Calculated properties

RPBE run on a 2-atom Cu cluster on TiN(111), with a full layer of F in the places of the next N, lowest form found, unreacted with the surface (remark: the same calculation in r2SCAN+rVV10 missed its lab check; an idealized termination) finished: energy gain per atom on clustering of isolated adatoms (positive if clustering is favorable) = 1.03 eV, reaction energy for cluster(N) → cluster(N−1) + isolated adatom, all adsorbed = 2.07 eV, formation energy per atom with respect to bulk metal = 2.00 eV, cohesive energy per atom of the adsorbed cluster, including its bonding to the surface, vs. free atoms (positive = bound) = 1.04 eV
DFT-PBEsol run on a 4-atom Ag cluster on bare GaAs(110), lowest form found, unreacted with the surface (remark: the same calculation in r2SCAN+rVV10 missed its lab check; the flat form isn't level) finished: energy gain per atom on clustering of isolated adatoms (positive if clustering is favorable) = 0.52 eV, reaction energy for cluster(N) → cluster(N−1) + isolated adatom, all adsorbed = 0.68 eV, formation energy per atom with respect to bulk metal = 0.69 eV, cohesive energy per atom of the adsorbed cluster, including its bonding to the surface, vs. free atoms (positive = bound) = 2.40 eV, ΔE of fission into supported clusters of size 2 and 2 = 0.25 eV
RPBE run on Mo_5 on clean W-terminated WC(0001), lowest-energy structure found, unreacted with the surface (remark: the same calculation in r2SCAN+rVV10 missed its lab check) finished: energy gain per atom on clustering of isolated adatoms (positive if clustering is favorable) = 0.41 eV, reaction energy for cluster(N) → cluster(N−1) + isolated adatom, all adsorbed = 0.29 eV, formation energy per atom with respect to bulk metal = 0.87 eV, cohesive energy per atom of the adsorbed cluster, including its bonding to the surface, vs. free atoms (positive = bound) = 4.78 eV, ΔE of fission into supported clusters of size 3 and 2 = 1.05 eV
r2SCAN+rVV10 run on a 3-atom Cu cluster on monolayer 1T-HfS2, lowest form found, unreacted with the surface (remark: this method missed its lab check) finished: energy gain per atom on clustering of isolated adatoms (positive if clustering is favorable) = -0.32 eV, reaction energy for cluster(N) → cluster(N−1) + isolated adatom, all adsorbed = -0.29 eV, formation energy per atom with respect to bulk metal = 1.54 eV, cohesive energy per atom of the adsorbed cluster, including its bonding to the surface, vs. free atoms (positive = bound) = 2.60 eV
DFT-PBEsol run on cluster of 4 Mo atoms on Ta(110), lowest-energy structure found, unreacted with the surface (remark: the same calculation in r2SCAN+rVV10 missed its lab check) finished: energy gain per atom on clustering of isolated adatoms (positive if clustering is favorable) = 0.58 eV, reaction energy for cluster(N) → cluster(N−1) + isolated adatom, all adsorbed = 1.03 eV, formation energy per atom with respect to bulk metal = 0.71 eV, cohesive energy per atom of the adsorbed cluster, including its bonding to the surface, vs. free atoms (positive = bound) = 6.41 eV, ΔE of fission into supported clusters of size 2 and 2 = 1.19 eV
rev-vdW-DF2 run on Cu ad-cluster of 6 atoms on Si(111) with full H termination, one H to each top Si atom, lowest-energy structure found, unreacted with the surface (remark: the same calculation in r2SCAN+rVV10 missed its lab check; an atom lies within the surface; includes the cost of raising sunken adatoms to the surface; a larger cell may hold a lower, longer shape; rests on an intact structure that is metastable against reacting with the surface) finished: energy gain per atom on clustering of isolated adatoms (positive if clustering is favorable) = 0.69 eV, reaction energy for cluster(N) → cluster(N−1) + isolated adatom, all adsorbed = 1.48 eV
r2SCAN+rVV10 run on a 4-atom Ni cluster on bare β-Si3N4(0001), lowest form found, unreacted with the surface (remark: this method missed its lab check; the surface is metastable, as it has a lower form) finished: energy gain per atom on clustering of isolated adatoms (positive if clustering is favorable) = 0.16 eV, reaction energy for cluster(N) → cluster(N−1) + isolated adatom, all adsorbed = 0.26 eV, formation energy per atom with respect to bulk metal = 0.23 eV, cohesive energy per atom of the adsorbed cluster, including its bonding to the surface, vs. free atoms (positive = bound) = 4.62 eV, ΔE of fission into supported clusters of size 2 and 2 = 0.52 eV
RPBE run on platinum cluster (n = 3) on a bare theta-phase TaN(0001) substrate with an tantalum-terminated surface, lowest-energy structure found, unreacted with the surface (remark: the same calculation in r2SCAN+rVV10 missed its lab check) finished: energy gain per atom on clustering of isolated adatoms (positive if clustering is favorable) = -0.11 eV, reaction energy for cluster(N) → cluster(N−1) + isolated adatom, all adsorbed = -0.09 eV, formation energy per atom with respect to bulk metal = -1.56 eV, cohesive energy per atom of the adsorbed cluster, including its bonding to the surface, vs. free atoms (positive = bound) = 6.38 eV
rev-vdW-DF2 run on cluster of 4 Rh atoms on the bare (0001) surface of α-Al₂O₃, lowest-energy structure found, unreacted with the surface (remark: the same calculation in r2SCAN+rVV10 missed its lab check; the flat form isn't level) finished: energy gain per atom on clustering of isolated adatoms (positive if clustering is favorable) = 1.53 eV, reaction energy for cluster(N) → cluster(N−1) + isolated adatom, all adsorbed = 2.86 eV, formation energy per atom with respect to bulk metal = 2.28 eV, cohesive energy per atom of the adsorbed cluster, including its bonding to the surface, vs. free atoms (positive = bound) = 3.83 eV, ΔE of fission into supported clusters of size 2 and 2 = 3.31 eV
RPBE run on cluster of 2 Pt atoms on Cu(100), lowest-energy structure found, unreacted with the surface (remark: the same calculation in r2SCAN+rVV10 missed its lab check) finished: energy gain per atom on clustering of isolated adatoms (positive if clustering is favorable) = 0.06 eV, reaction energy for cluster(N) → cluster(N−1) + isolated adatom, all adsorbed = 0.13 eV, formation energy per atom with respect to bulk metal = 0.38 eV, cohesive energy per atom of the adsorbed cluster, including its bonding to the surface, vs. free atoms (positive = bound) = 4.45 eV
DFT-PBEsol run on Ta6 cluster on freestanding monolayer MoS₂ with one in 16 top S atoms missing, lowest-energy structure found, unreacted with the surface (remark: the same calculation in r2SCAN+rVV10 missed its lab check; each separated part has a vacancy of its own; rests on an intact structure that is metastable against reacting with the surface) finished: energy gain per atom on clustering of isolated adatoms (positive if clustering is favorable) = 0.08 eV, reaction energy for cluster(N) → cluster(N−1) + isolated adatom, all adsorbed = 1.25 eV, ΔE of fission into supported clusters of size 4 and 2 = 1.61 eV, ΔE of fission into supported clusters of size 3 and 3 = 2.29 eV
RPBE run on homoepitaxial Al cluster of 3 atoms on Al(111), lowest-energy structure found, unreacted with the surface (remark: the same calculation in r2SCAN+rVV10 missed its lab check) finished: energy gain per atom on clustering of isolated adatoms (positive if clustering is favorable) = 0.31 eV, reaction energy for cluster(N) → cluster(N−1) + isolated adatom, all adsorbed = 0.59 eV, formation energy per atom with respect to bulk metal = 0.40 eV, cohesive energy per atom of the adsorbed cluster, including its bonding to the surface, vs. free atoms (positive = bound) = 2.76 eV
rev-vdW-DF2 run on a 3-atom Ir cluster on bare MgO(100), lowest form found, unreacted with the surface (remark: the same calculation in r2SCAN+rVV10 missed its lab check) finished: energy gain per atom on clustering of isolated adatoms (positive if clustering is favorable) = 1.99 eV, reaction energy for cluster(N) → cluster(N−1) + isolated adatom, all adsorbed = 3.38 eV, formation energy per atom with respect to bulk metal = 3.54 eV, cohesive energy per atom of the adsorbed cluster, including its bonding to the surface, vs. free atoms (positive = bound) = 4.17 eV
HSE06+D3(BJ)//r2SCAN+rVV10 run on m-HfO₂(-111)-supported Pt_2 cluster (bare support), lowest-energy structure found, unreacted with the surface (remark: the same calculation in r2SCAN+rVV10 missed its lab check; rests on an intact structure that is metastable against reacting with the surface; a lower structure may have been missed) finished: energy gain per atom on clustering of isolated adatoms (positive if clustering is favorable) = 0.68 eV, reaction energy for cluster(N) → cluster(N−1) + isolated adatom, all adsorbed = 1.36 eV
DFT-PBEsol run on cluster of 5 Ru atoms on Ti(0001), lowest-energy structure found, unreacted with the surface (remark: the same calculation in r2SCAN+rVV10 missed its lab check; includes a change of the slab's own moment; a larger cell may hold a lower, longer shape; the program warned about an electronic state; the slab's magnetism may be an artefact) finished: energy gain per atom on clustering of isolated adatoms (positive if clustering is favorable) = -0.07 eV, reaction energy for cluster(N) → cluster(N−1) + isolated adatom, all adsorbed = -0.08 eV
r2SCAN+rVV10 run on supported Ti_5 cluster on bare β-phase Mo₂N(001), lowest-energy structure found, unreacted with the surface (remark: this method missed its lab check; rests on an intact structure that is metastable against reacting with the surface; the slab's magnetism may be an artefact) finished: energy gain per atom on clustering of isolated adatoms (positive if clustering is favorable) = 0.68 eV, reaction energy for cluster(N) → cluster(N−1) + isolated adatom, all adsorbed = 0.59 eV, formation energy per atom with respect to bulk metal = 0.11 eV, cohesive energy per atom of the adsorbed cluster, including its bonding to the surface, vs. free atoms (positive = bound) = 4.76 eV, ΔE of fission into supported clusters of size 3 and 2 = 1.09 eV
RPBE run on a 4-atom Cu cluster on Ru(0001), with a full layer of H in fcc hollows, lowest form found, unreacted with the surface (remark: the same calculation in r2SCAN+rVV10 missed its lab check; rests on an intact structure that is metastable against reacting with the surface) finished: energy gain per atom on clustering of isolated adatoms (positive if clustering is favorable) = 0.44 eV, reaction energy for cluster(N) → cluster(N−1) + isolated adatom, all adsorbed = 0.65 eV, formation energy per atom with respect to bulk metal = 0.71 eV, cohesive energy per atom of the adsorbed cluster, including its bonding to the surface, vs. free atoms (positive = bound) = 2.33 eV, ΔE of fission into supported clusters of size 2 and 2 = 1.18 eV
RPBE run on cluster of 4 Nb atoms on W(110), lowest-energy structure found, unreacted with the surface (remark: the same calculation in r2SCAN+rVV10 missed its lab check) finished: energy gain per atom on clustering of isolated adatoms (positive if clustering is favorable) = 0.39 eV, reaction energy for cluster(N) → cluster(N−1) + isolated adatom, all adsorbed = 0.63 eV, formation energy per atom with respect to bulk metal = 0.01 eV, cohesive energy per atom of the adsorbed cluster, including its bonding to the surface, vs. free atoms (positive = bound) = 6.38 eV, ΔE of fission into supported clusters of size 2 and 2 = 0.81 eV
rev-vdW-DF2 run on 4-atom Mo nanocluster on the (101) face of α-cristobalite SiO₂ carrying 2.4 Me3SiO groups/nm² and 2.4 OH groups/nm², lowest-energy structure found, unreacted with the surface (remark: the same calculation in r2SCAN+rVV10 missed its lab check; an atom lies within the surface; may include a change of the surface itself; rests on an intact structure that is metastable against reacting with the surface; a cluster reacted with the surface in this method; the flat form may be barely stable, or a saddle; the flat form isn't level) finished: energy gain per atom on clustering of isolated adatoms (positive if clustering is favorable) = 2.87 eV
r2SCAN+rVV10 run on Ti_3 cluster on the clean AlN(10-10) surface, lowest-energy structure found, unreacted with the surface (remark: this method missed its lab check; its magnetic state differs between methods; the flat form isn't level) finished: energy gain per atom on clustering of isolated adatoms (positive if clustering is favorable) = 0.29 eV, formation energy per atom with respect to bulk metal = 0.93 eV, cohesive energy per atom of the adsorbed cluster, including its bonding to the surface, vs. free atoms (positive = bound) = 3.94 eV
DFT-PBEsol run on Ru_3 cluster on the clean InP(110) surface, lowest-energy configuration found, surface reaction allowed (remark: the same calculation in r2SCAN+rVV10 missed its lab check; an atom lies within the surface; it reacts with the surface, and a lower structure may well be missing) finished: energy gain per atom on clustering of isolated adatoms (positive if clustering is favorable) = 1.17 eV, formation energy per atom with respect to bulk metal = 0.92 eV, cohesive energy per atom of the adsorbed cluster, including its bonding to the surface, vs. free atoms (positive = bound) = 6.84 eV
RPBE run on W_5 cluster on the clean TaC(100) surface, lowest-energy structure found, unreacted with the surface (remark: the same calculation in r2SCAN+rVV10 missed its lab check) finished: energy gain per atom on clustering of isolated adatoms (positive if clustering is favorable) = 2.05 eV, reaction energy for cluster(N) → cluster(N−1) + isolated adatom, all adsorbed = 2.39 eV, formation energy per atom with respect to bulk metal = 1.73 eV, cohesive energy per atom of the adsorbed cluster, including its bonding to the surface, vs. free atoms (positive = bound) = 5.92 eV, ΔE of fission into supported clusters of size 3 and 2 = 3.52 eV
rev-vdW-DF2 run on a 2-atom Bi cluster on monolayer WSe2, lowest form found, unreacted with the surface (remark: the same calculation in r2SCAN+rVV10 missed its lab check) finished: energy gain per atom on clustering of isolated adatoms (positive if clustering is favorable) = 1.34 eV, reaction energy for cluster(N) → cluster(N−1) + isolated adatom, all adsorbed = 2.67 eV, cohesive energy per atom of the adsorbed cluster, including its bonding to the surface, vs. free atoms (positive = bound) = 1.67 eV
r2SCAN+rVV10 run on a 2-atom Pt cluster on Pt(111), lowest form found, unreacted with the surface (remark: this method missed its lab check; the program warned about an electronic state) finished: energy gain per atom on clustering of isolated adatoms (positive if clustering is favorable) = 0.16 eV, reaction energy for cluster(N) → cluster(N−1) + isolated adatom, all adsorbed = 0.32 eV, formation energy per atom with respect to bulk metal = 1.11 eV, cohesive energy per atom of the adsorbed cluster, including its bonding to the surface, vs. free atoms (positive = bound) = 5.00 eV
rev-vdW-DF2 run on a 5-atom Ru cluster on bare rutile TiO2(110), lowest form found, unreacted with the surface (remark: the same calculation in r2SCAN+rVV10 missed its lab check; depends on the slab's thickness) finished: energy gain per atom on clustering of isolated adatoms (positive if clustering is favorable) = 2.00 eV, reaction energy for cluster(N) → cluster(N−1) + isolated adatom, all adsorbed = 2.88 eV, formation energy per atom with respect to bulk metal = 2.41 eV, cohesive energy per atom of the adsorbed cluster, including its bonding to the surface, vs. free atoms (positive = bound) = 4.75 eV, ΔE of fission into supported clusters of size 3 and 2 = 3.05 eV
HSE06+D3(BJ)//r2SCAN+rVV10 run on Ag 2-mer on monolayer hexagonal BN, lowest-energy structure found, unreacted with the surface (remark: the same calculation in r2SCAN+rVV10 missed its lab check) finished: energy gain per atom on clustering of isolated adatoms (positive if clustering is favorable) = 0.81 eV, reaction energy for cluster(N) → cluster(N−1) + isolated adatom, all adsorbed = 1.62 eV, cohesive energy per atom of the adsorbed cluster, including its bonding to the surface, vs. free atoms (positive = bound) = 1.04 eV
rev-vdW-DF2 run on supported Mn_5 cluster on a graphene sheet, lowest-energy structure found, unreacted with the surface (remark: the same calculation in r2SCAN+rVV10 missed its lab check; a cluster changed between flat and heaped in this method; the flat form may be barely stable, or a saddle) finished: energy gain per atom on clustering of isolated adatoms (positive if clustering is favorable) = 1.41 eV, reaction energy for cluster(N) → cluster(N−1) + isolated adatom, all adsorbed = 1.92 eV, cohesive energy per atom of the adsorbed cluster, including its bonding to the surface, vs. free atoms (positive = bound) = 1.60 eV, ΔE of fission into supported clusters of size 3 and 2 = 2.62 eV
RPBE run on a 5-atom Ni cluster on bare tetragonal W2N(001), of the β-Mo2N type, lowest form found, unreacted with the surface (remark: the same calculation in r2SCAN+rVV10 missed its lab check; rests on an intact structure that is metastable against reacting with the surface; the surface is metastable, as it has a lower form) finished: energy gain per atom on clustering of isolated adatoms (positive if clustering is favorable) = 0.09 eV, reaction energy for cluster(N) → cluster(N−1) + isolated adatom, all adsorbed = 0.57 eV, formation energy per atom with respect to bulk metal = 0.13 eV, cohesive energy per atom of the adsorbed cluster, including its bonding to the surface, vs. free atoms (positive = bound) = 4.00 eV, ΔE of fission into supported clusters of size 3 and 2 = 1.00 eV
r2SCAN+rVV10 run on a 5-atom Ru cluster on bare RuAl(110), lowest form found, unreacted with the surface (remark: this method missed its lab check; the program warned about an electronic state; the slab's magnetism may be an artefact) finished: energy gain per atom on clustering of isolated adatoms (positive if clustering is favorable) = 0.46 eV, reaction energy for cluster(N) → cluster(N−1) + isolated adatom, all adsorbed = 0.44 eV, formation energy per atom with respect to bulk metal = 1.12 eV, cohesive energy per atom of the adsorbed cluster, including its bonding to the surface, vs. free atoms (positive = bound) = 5.55 eV, ΔE of fission into supported clusters of size 3 and 2 = 1.31 eV
r2SCAN+rVV10 run on Co2/Si₀.₅Ge₀.₅(100)-(2×1):H (one H per surface dimer atom), lowest-energy configuration found, surface reaction allowed (remark: this method missed its lab check; an atom lies within the surface; includes the cost of raising sunken adatoms to the surface; it reacts with the surface, and a lower structure may well be missing) finished: energy gain per atom on clustering of isolated adatoms (positive if clustering is favorable) = 0.09 eV
r2SCAN+rVV10 run on 2-atom W cluster on Ge(100)-(2×1):H with one H on each dimer atom, lowest-energy configuration found, surface reaction allowed (remark: this method missed its lab check; it reacts with the surface, and a lower structure may well be missing) finished: energy gain per atom on clustering of isolated adatoms (positive if clustering is favorable) = 1.38 eV, formation energy per atom with respect to bulk metal = 2.68 eV, cohesive energy per atom of the adsorbed cluster, including its bonding to the surface, vs. free atoms (positive = bound) = 5.67 eV
DFT-PBEsol run on cluster of 6 Rh atoms on a MoTe₂ monolayer, lowest-energy structure found, unreacted with the surface (remark: the same calculation in r2SCAN+rVV10 missed its lab check; rests on an intact structure that is metastable against reacting with the surface) finished: energy gain per atom on clustering of isolated adatoms (positive if clustering is favorable) = 0.75 eV, reaction energy for cluster(N) → cluster(N−1) + isolated adatom, all adsorbed = 1.12 eV, formation energy per atom with respect to bulk metal = 2.00 eV, cohesive energy per atom of the adsorbed cluster, including its bonding to the surface, vs. free atoms (positive = bound) = 4.68 eV, ΔE of fission into supported clusters of size 4 and 2 = 0.41 eV, ΔE of fission into supported clusters of size 3 and 3 = 2.13 eV